Calculated properties

DFT (r2SCAN) predicts that PtPd6Ni [No. 123] has a resistivity–mean free path product along the worst axis of 9.40 ×10⁻¹⁶ Ω m² and a spin polarisation of the current of 3 %.
DFT (r2SCAN) gives CdPbRb2F6 [No. 225] a calculated min. direct gap (incl. SOC) of 4.57 eV.
DFT (r2SCAN) predicts that Ga2In4Sr [No. 65] (remark: elastically unstable) has a ρ_calc of 6.38 g/cm3.
DFT (r2SCAN) gives GaBa4Ge3 [No. 25] a formation enthalpy of -0.67 eV per atom.
DFT (r2SCAN) predicts that elpasolite EuKCs2F6 has an average volume per atom of 21.6 Å3/atom.
DFT (r2SCAN) predicts that Pb3NiCe5 [No. 193] has a formation enthalpy of -0.58 eV per atom.
DFT (r2SCAN) predicts that AlTi2B2 [No. 127] has a formation enthalpy of -0.76 eV per atom.
r2SCAN shifted to the HSE06 gap predicts that AgYCaSe3 [No. 12] has a long-wavelength index of refraction of 2.62, an electronic dielectric constant of 6.84, a refractive index at 589 nm of 2.90, a Δn(λ → ∞) of 0.060, a birefringence at a wavelength of 589 nm of 0.081 and a direct absorption edge (α = 1 μm⁻¹) of 2.14 eV.
r2SCAN+rVV10 gives HfBa2SeS3 [No. 71] a minimum hafnium–sulfur bond distance d_min of 2.46 Å, a minimum hafnium–selenium bond distance d_min of 2.56 Å and a minimum barium–sulfur bond distance d_min of 3.05 Å.
DFT (r2SCAN) gives ScCoCuSi2 [I-4m2] an EFG tensor eigenvalue V_zz for Sc of 0.41 ×10²¹ V/m², an EFG asymmetry (Sc) of 0.00, a magnitude of the Sc quadrupole coupling constant of 2.20 MHz, a highest ν_NQR(Sc) of 0.472 MHz, an EFG tensor eigenvalue V_zz for Co of -2.49 ×10²¹ V/m² and an EFG asymmetry (Co) of 0.00.
r2SCAN+rVV10 predicts that TaCsCl6 [No. 15] has an average net Bader charge per Cs atom of 0.89 e, an average net Bader charge per Ta atom of 2.62 e and an average net Bader charge per Cl atom of -0.59 e.
DFT (r2SCAN) gives Ag2PdCa6 [No. 71] a density of states at the Fermi level of 0.62 per eV per atom.
r2SCAN+SOC predicts that C8H18BBr2NO2 [No. 2] has a spin-orbit-induced spin splitting in the valence band of 0.00 meV, an α (VB spin splitting) of 0.00 eV Å, a magnitude of the conduction-band spin splitting of 0.00 meV and a k-linear conduction-band spin-splitting coefficient of 0.00 eV Å.
DFT (r2SCAN) gives W9C4 [No. 155] a density of states at the Fermi level of 0.39 per eV per atom.
DFT (r2SCAN) gives W4V3Nb [No. 123] a real part of the relative permittivity at 633 nm of -0.75 and an imaginary relative permittivity (2nk) at 633 nm of 25.
DFT (r2SCAN) predicts that BaPbB2O6 [No. 148] has a shear modulus μ of 34.7 GPa, an E of 92.9 GPa, a negative ratio of transverse to axial strain of 0.34, a ρ_calc of 5.59 g/cm3, a hydrostatic bulk modulus of 91.6 GPa and a universal elastic anisotropy (A_U) of 1.8.
r2SCAN+rVV10 gives C14H14IN3O2 [No. 2] a formation enthalpy of 0.00 eV per atom.
DFT (r2SCAN) gives NbMo2Fe9 [R-3m] a Nb local moment of -0.60 μ_B and a Mo local moment of -0.06 μ_B.
r2SCAN+rVV10 predicts that Mn2Cd3Te5 [No. 119] has a formation enthalpy of -0.53 eV per atom.
DFT (r2SCAN) gives Sn4Au3MgBa2 [No. 115] a mean imaginary part of the interband dielectric function from 800 to 2500 nm of 23.
DFT (r2SCAN) predicts that AlInNi2Co2Mn2 [No. 115] has a real part of the relative permittivity at 633 nm of 1.8 and an imaginary relative permittivity (2nk) at 633 nm of 24.
r2SCAN+U gives UNiBi2O8 [No. 65] a magnitude of the Ni spin magnetic moment with spin-orbit coupling of 1.70 μ_B.
DFT (r2SCAN) predicts that CrZrSi [No. 139] has a calculated band gap E_g of 0.00 eV.
DFT (r2SCAN) predicts that Al5ZnTi6 [No. 65] has an average volume per atom of 16.0 Å3/atom.
DFT (r2SCAN) gives IrRh2MgO6 [No. 146] an elastic stiffness constant C15 of -13.3 GPa.
DFT (r2SCAN) gives Cu5Pt6Si [No. 65] a reflectance (λ = 450 nm) of 57 %, a reflectance (λ = 550 nm) of 56 %, a reflectance (λ = 633 nm) of 59 % and a reflectance (λ = 650 nm) of 60 %.
DFT (r2SCAN) gives Fe2La2O3S2 [No. 139] a bulk modulus B of 94 GPa.
DFT (r2SCAN) gives InZnAuLa [No. 216] a lanthanum 5d occupation number per atom of 2.6, an E_F-referenced center of mass of the occupied La 5d partial DOS of -2.81 eV, a lanthanum 4f occupation number per atom of 0.2, an E_F-referenced center of mass of the occupied La 4f partial DOS of -1.99 eV, a gold 5d occupation number per atom of 9.6 and an E_F-referenced center of mass of the occupied Au 5d partial DOS of -4.86 eV.
r2SCAN+SOC gives ordered Ge0.4375Si0.5625 [No. 1] a spin-orbit-induced spin splitting in the valence band of 0.00 meV and a magnitude of the conduction-band spin splitting of 1 meV.
DFT (r2SCAN) predicts that PdRuLa2C [No. 123] has an EFG tensor eigenvalue V_zz for C of -3.72 ×10²¹ V/m² and an EFG asymmetry (C) of 0.00.
r2SCAN+SOC gives Ni2SrS3 [No. 92] a spin-orbit-induced spin splitting in the valence band of 0.00 meV and a magnitude of the conduction-band spin splitting of 1 meV.
DFT (r2SCAN) predicts that Ti4GaSiN2 [P-6m2] has an EFG tensor eigenvalue V_zz for Ga of -14.4 ×10²¹ V/m², an EFG asymmetry (Ga) of 0.00, a magnitude of the Ga quadrupole coupling constant of 59.7 MHz, a highest ν_NQR(Ga) of 29.9 MHz, an EFG tensor eigenvalue V_zz for Si of -7.79 ×10²¹ V/m² and an EFG asymmetry (Si) of 0.00.